Computed values

Compound; Case; Method; Remark; Result
reactant complex of the gas-phase protolysis Sc(Me-amd)Cp2 + N2H4 → Sc(Me-amd)(NH2NH)Cp + CpH; "singlet; Me-amd: N,N'-dimethylacetamidinate"; ωB97X-D3(BJ); -; "entropy relative to the separated reactants at 298 K and 1 bar -192.1 J/(mol K); net Hirshfeld charge on the first reactant moiety -0.18 e"
reactant complex (RC) for the abstraction Hf(CH3O)4(g) + Br(g) → Hf(CH3O)3(HCHO)(g) + HBr(g); 2S+1 = 2; ωB97X-D3(BJ); -; "entropy relative to the separated reactants at 298 K and 1 bar -112.6 J/(mol K); additional inter-reactant Hf–Br bond distance 2.85 Å; Mayer bond order of the extra hafnium–bromine bond connecting the two reactant fragments 0.29; additional inter-reactant O–Br bond distance 2.45 Å; Mayer bond order of the extra oxygen–bromine bond connecting the two reactant fragments 0.38; net Hirshfeld charge on the first reactant moiety 0.06 e"
reaction intermediate on the gas-phase addition pathway from VOCl3 and BCl3 to V(BCl2O)Cl4; singlet, with both the reactant and the product bonds; ωB97X-D3(BJ); -; "entropy relative to the separated reactants at 298 K and 1 bar -163.0 J/(mol K); net Hirshfeld charge on the first reactant moiety 0.08 e"
an intermediate of the gas-phase reaction CoCp(CO)2 + SiF(OSiH3)3 → CoF(CO)2 + Si(OSiH3)3(cyclo[CHCHCHCHCH]); "singlet, with both the old and the new bonds; second reactant: a molecular model of a fluoride; surface modeled: silica"; ωB97X-D3(BJ); -; "entropy relative to the separated reactants at 298 K and 1 bar -226.4 J/(mol K); net Hirshfeld charge on the first reactant moiety 0.44 e"
pre-reaction complex of the gas-phase protolysis Rh(NH2)Cl2 + NH3 → Rh(NH2)2Cl + HCl; S = 1; ωB97X-D3(BJ); -; "entropy relative to the separated reactants at 298 K and 1 bar -146.2 J/(mol K); net Hirshfeld charge on the first reactant moiety -0.24 e; total spin population on the atoms of the first reactant 1.99"
product complex for the gas-phase protonolysis reaction Pt(NH2)2F4 + NH3 → Pt(NH2)3F3 + HF; spin-zero state; ωB97X-D3(BJ); "spin-contaminated; a species has a lower, rearranged form"; entropy relative to the separated reactants at 298 K and 1 bar -133.3 J/(mol K)
an intermediate of the gas-phase reaction Hf(MeCp)2(CH3)2 + HOSiH2OSiH2OH → Hf(OSiH2OSiH2OH)(MeCp)2(CH3) + CH4; "singlet, whose only reacting bonds are the old H-O and the new H-C; path: direct proton transfer from the second OH; second reactant: a molecular model of a pair of neighbouring silanols; surface modeled: silica"; ωB97X-D3(BJ); -; "entropy relative to the separated reactants at 298 K and 1 bar -164.8 J/(mol K); additional inter-reactant Hf–O bond distance 2.01 Å; Mayer bond order of the extra hafnium–oxygen bond connecting the two reactant fragments 0.76; net Hirshfeld charge on the first reactant moiety 0.31 e"
reactant complex (RC) of the oxidative addition MoI4(g) + H2O(g) → MoH(OH)I4(g); S = 1; ωB97X-D3(BJ); -; "entropy relative to the separated reactants at 298 K and 1 bar -124.1 J/(mol K); net Hirshfeld charge on the first reactant moiety -0.15 e; total spin population on the atoms of the first reactant 1.97"
reactant complex of the gas-phase reaction Ru(C2H5)Cp(CO)2 + Si(NH2)(OSiH3)3 → Ru(NHSi(OSiH3)3)Cp(CO)2 + C2H6; "singlet; second reactant: a molecular model of an amino group on oxide; surface modeled: silicon oxynitride"; ωB97X-D3(BJ); -; "entropy relative to the separated reactants at 298 K and 1 bar -200.5 J/(mol K); net Hirshfeld charge on the first reactant moiety 0.03 e"
product complex of the gas-phase protolysis MgCp2 + HI → MgCpI + CpH; spin-zero state; ωB97X-D3(BJ); -; "entropy relative to the separated reactants at 298 K and 1 bar -108.4 J/(mol K); net Hirshfeld charge on the first reactant moiety 0.30 e"
product complex of the gas-phase ligand exchange Pt(MeCp)(CH3)3 + SiCl4 → Pt(MeCp)(CH3)2Cl + SiCl3CH3; spin-zero state; ωB97X-D3(BJ); -; "entropy relative to the separated reactants at 298 K and 1 bar -159.4 J/(mol K); net Hirshfeld charge on the first reactant moiety 0.26 e"
product complex of the gas-phase abstraction Ru(C2H5)Cp(CO)2 + O → Ru(C2H4)Cp(CO)2 + OH; S = 1; ωB97X-D3(BJ); -; "entropy relative to the separated reactants at 298 K and 1 bar -106.5 J/(mol K); additional inter-reactant Ru–O bond distance 2.02 Å; Mayer bond order of the extra ruthenium–oxygen bond connecting the two reactant fragments 0.76; net Hirshfeld charge on the first reactant moiety 0.43 e; total spin population on the atoms of the first reactant 1.92"